Calculated properties

rev-vdW-DF2 run on dissociation of adsorbed (CH₃)₂NNH₂ into adsorbed CH₃N(CH₂)NH₂ and H on Ru(0001) with 1.9 preadsorbed Cp ligands per nm², A = 1.59 nm² finished: C-H bond length in the transition state (breaking bond) = 1.43 Å, magnitude of the TS imaginary frequency with the slab atoms held fixed = 953 cm^-1, Bader charge on the adsorbate in the transition state (net) = -0.04 e, ZPE correction to Ea,fwd = -0.15 eV
rev-vdW-DF2 run on reaction Ir(MeCp)(cod)* + O* → Ir(cyclo[C(CH2)CHCHCHCH])(cod)* + OH* on Ir(211) precovered with 7.7 O per nm², 1.82 nm² cell, cod: 1,5-cyclooctadiene finished: C-H bond length in the transition state (breaking bond) = 1.35 Å, length of the forming H-O bond in the transition state = 1.26 Å, magnitude of the TS imaginary frequency with the slab atoms held fixed = 1317 cm^-1, Bader charge on the adsorbate in the transition state (net) = 0.29 e, ZPE correction to Ea,fwd = -0.12 eV